Computed values

When the (001) surface of C6H18MnN4Se3Sn [P-1] (ending in H over 2 H) is calculated with r²SCAN+rVV10, the direction-averaged surface stress (tensile positive) is 0.0 N/m.

When the (10-10) facet of NaMo₃Se₃ [P6₃/m] (terminated by Se over Na) is calculated with r²SCAN, the direction-averaged surface stress (tensile positive) is 0.0 N/m.

We ran r²SCAN on the (111) facet of Sc₃GaN [Pm-3m] (terminated by a half layer of N over Sc₃Ga) and found that its direction-averaged surface stress (tensile positive) is 0.8 N/m.

We ran r²SCAN+U on the (0001) facet of InMoO₄ [P-3m1] (terminated by a half layer of In over O) and found that its direction-averaged surface stress (tensile positive) is -0.2 N/m.

When the (110) facet of L21 Ni₂TiGa (terminated by Ni₂TiGa over Ni₂TiGa) is calculated with r²SCAN, the direction-averaged surface stress (tensile positive) is 3.1 N/m.

When the (110) facet of CrSnGeO₆ [P4₂nm] (terminated by 2 O over O) is calculated with r²SCAN+U, the direction-averaged surface stress (tensile positive) is 1.1 N/m.

We ran r²SCAN on the (100) facet of YAgSe₂ [P-42₁m] (terminated by Se over YAg) and found that its direction-averaged surface stress (tensile positive) is 0.7 N/m.

We ran r²SCAN+rVV10 on the (103) facet of alpha-SnO [P4/nmm] (terminated by Sn over O) and found that its direction-averaged surface stress (tensile positive) is 0.2 N/m.

We ran r²SCAN on the (001) facet of Al₂IrO₆ [P4₂/mnm] (terminated by AlO₂ over IrO₂) and found that its direction-averaged surface stress (tensile positive) is -1.8 N/m.

We ran r²SCAN+rVV10 on the (10-10) facet of ordered Ba₀.₅Ca₀.₅AgSb [P-3m1] (terminated by AgSb over BaCa) and found that its direction-averaged surface stress (tensile positive) is -0.1 N/m.

When the (001) facet of Cu₂MgSnTe₄ [P-42m] (terminated by a half layer of Cu over 2 Te) is calculated with r²SCAN+rVV10, the direction-averaged surface stress (tensile positive) is 0.1 N/m.

We ran r²SCAN on the (311) surface of rock-salt ZnO [Fm-3m] (ending in half a plane of O over Zn) and found that its direction-averaged surface stress (tensile positive) is 0.9 N/m.

When the (110) surface of antiperovskite Mn3NiN [Pm-3m] (ending in half a plane of Mn over MnNiN) is calculated with r²SCAN, the direction-averaged surface stress (tensile positive) is 2.0 N/m.

We ran r²SCAN on the (31-1) facet of Gd₂Mo₂C₃ [C2/m] (terminated by Mo over Gd₂C₃) and found that its direction-averaged surface stress (tensile positive) is 1.3 N/m.

When the (10-10) facet of Nb₂SnC MAX phase (terminated by Sn (out of Nb₂Sn) over 2 Nb (out of Nb₂Sn) and 2 C) is calculated with r²SCAN, the direction-averaged surface stress (tensile positive) is 1.7 N/m.

When the (100) facet of beta-Ta [P-42₁m] (terminated by Ta over 2 Ta) is calculated with r²SCAN, the direction-averaged surface stress (tensile positive) is 3.1 N/m.